crystal  space group  case  method  remark  result
indium gallium oxide (amorphous, 2 In per 1 Ga)  -  O atom (bonded to 3 In and 1 Ga at 1.96 to 2.32 Å), defect-free, quenched sample 7  HSE06 on r2SCAN geometries  such values missed their lab check; a learned potential made the glass  quadrupole coupling C_Q of ¹⁷O -2.88 MHz
OsAl  Pm-3m  free-standing (110) nanofilm (thickness 1.91 nm), 9 atomic layers  DFT-r2SCAN  -  density of states at the Fermi level 0.757 states/(eV atom)
Sn at the coincidence interface of Cu(111) with two sheets of 2H-MoS2  -  substituting on the most open Cu site, one solute atom per 1.04 nm², matched at 19:12 surface cells, rotated by 6.6°, MoS2 strained by -0.2% and -0.2%  r2SCAN+rVV10  not checked against measurements; an idealized interface, with no sites tried inside the MoS2  segregation energy from a substitutional site in bulk Cu (negative if bound) 0.18 eV
TiAl3  I4/mmm  Bi on Al's site, the lowest of the inequivalent sites  DFT-r2SCAN  not checked against measurements  solution energy (against bulk Bi and bulk Al) 1.42 eV
a bilayer of α-In2Se3-type In2Te3 (fourfold side up) on α-In2Se3-type In2Te3 (fourfold side down) sliding from AbBcA BcAaB to AbBcA CaBbC stacking  -  sites lettered from the bottom, anions in capitals  r2SCAN+rVV10  not checked against measurements; a layer's own planes slip at some shifts, so it may keep its form only by symmetry  lattice constant (fixed at the lone layer's) 4.324 Å; interlayer binding energy (in AbBcA BcAaB stacking) 17.00 meV/Å²; peak interlayer shear stress (out of AbBcA BcAaB stacking) 396 MPa
reaction of NH2O⁻ with GeH(GeH3)2-H (a germanium cluster model) in water that breaks the Ge–H bond  -  3 further explicit waters, etchant at 1 mol/L, associative path  ωB97M-V/C-PCM//B3LYP-D4  this method missed its lab check; ωB97M-V's barriers for Ge and SiGe are far above those from measured etch rates  Gibbs energy barrier at 25 °C (largest rise from the reactants or any minimum reached first) 114.8 kJ/mol; log10 of the Eyring rate per bond in s⁻¹ (25 °C, 1 mol/L of etchant) -7.3
clean Mo(110)  -  surface Mo atom (bonded to 10 Mo, and to S of the adsorbate; level with the adsorbate-free surface's top heavy atom) beside intact adsorbed SO2, coverage 0.89 per nm²  RPBE ΔSCF on r2SCAN+rVV10 geometries  at best metastable, as a reacted form is lower  core-level Mo 3d5/2 binding energy (from the Fermi level, calibrated to one measured line) 227.48 eV; core-level Mo 3d5/2 binding-energy shift (relative to the substrate's own line) -0.42 eV
otherwise clean adatom-reconstructed Ge(111)-2×2 surface  -  reaction I* + H* → HI(g) (recombinative desorption) at an adatom and the nearest rest atom (Ge-I and Sn-H), 1.66 nm² cell  HSE06-D3(BJ)//r2SCAN+rVV10  not checked against measurements  reaction energy (to the separated products) 1.45 eV; reaction energy (to the adsorbed products, before desorption) 0.98 eV; desorption energy of the gaseous product 0.47 eV
monoclinic gallium sesquioxide  -  Sr_Ga, on the Ga site with 6 O neighbours at a mean 2.00 Å, net spin 1 μB at charge 0 and 0 μB at charge -1  DFT-HSE06  the same atoms are lower as another defect; the carrier changes its orbital on the way; such barriers missed their lab check, and real ones can be far lower  classical capture barrier from the configuration-coordinate curves (electron capture at charge 0) 0.46 eV; Marcus capture barrier (electron capture at charge 0) 0.99 eV
exchange reaction MoF5(g) + SiCl4(g) → MoClF4(g) + SiCl3F(g)  -  -  ωB97X-D3(BJ)  -  reaction entropy at 298 K and 1 bar 4.5 J/(mol K); zero-point contribution to the reaction enthalpy 2.2 kJ/mol
amorphous phase of In-Ga-Zn-O with 5:1:6 cation stoichiometry  -  Zn atom (bonded to 4 O; to 5 O without the defect; 3.45 Å from the defect) at an O vacancy with one H 2.5 Å away (charge -1; as H on metal; the missing O was bonded to 2 In and 2 Zn; the metals nearest to the vacant site are In at 1.6 Å, In at 1.9 Å, In at 2.5 Å, Zn at 2.5 Å and Zn at 2.8 Å)  DFT-r2SCAN  not checked against measurements; a learned potential made the glass; it may ionize in a larger cell; metals trap two of the electrons, and in HSE06 such forms are almost never as stable as charge +1; includes a lasting rearrangement of the glass; without the cell's charged background, about 0.2 eV higher per unit of positive charge; with the core hole its sign may differ  initial-state Zn 1s binding-energy shift (relative to its element's mean in the defect-free film) -0.12 eV; initial-state Zn 1s binding-energy shift (relative to the same atom without the defect) 0.14 eV
2H-aluminium nitride  -  Sc_Al–Ti_Al complex, charge 0, spin 1/2, about Cs symmetry, nucleus: Sc with 4 N at 2.03 to 2.09 Å, part of the defect, 3.12 Å from the atom with the most spin  DD-PBE0 on HSE06 geometries  transition-metal guests' couplings missed their lab check  isotropic ⁴⁵Sc hyperfine coupling a -5.71 MHz; axial ⁴⁵Sc hyperfine coupling b (A∥ = a + 2b) 2.53 MHz
zincblende gallium monoarsenide  -  Sn_Ga–V_As complex, charge +1, spin 1/2, about Cs symmetry, nucleus: Ga with 3 As at 2.48 to 2.50 Å, with the most spin  PBEsol on HSE06 geometries  this charge is never the stable one; the isotropic part lacks core polarization  isotropic ⁶⁹Ga hyperfine coupling a 1699 MHz; axial ⁶⁹Ga hyperfine coupling b (A∥ = a + 2b) 52.6 MHz
α-quartz silicon(IV) oxide  P3_221  Ge_Si–Na_i complex, net spin 0 μB at charge +1 and 1 μB at charge 0, in a metastable form at charge 0  DFT-r2SCAN  one charge is never the lowest (negative U); such energies were too low in their lab check  vertical photoionization energy (electron release from charge 0) 4.01 eV; vertical emission energy if radiative (hole capture at charge 0) 2.60 eV
(CH3)2NNH2 adsorbed on the (0001) surface of Ru precovered with 1.9 chd per nm²  -  1.59 nm² cell, chd: 1,3-cyclohexadiene  optB88-vdW//rev-vdW-DF2  the same calculation in rev-vdW-DF2 missed its lab check on clean surfaces; the clean surface's cell may differ in width  change in adsorption energy from the clean surface (positive if weaker) 0.42 eV
elementary step Cu(CH3C(CH2)CH3)* -> Cu* + CH3C(CH2)CH3* over Al/Cu-terminated η2-CuAl(001), axis setting b < c < a  -  -  rev-vdW-DF2  this method missed its lab check  activation barrier from the adsorbed reactant 0.98 eV